{"formula": "MgPd2Zn", "sg": "Cmmm", "xc": "HSE06", "calculated band gap [eV]": 0.00}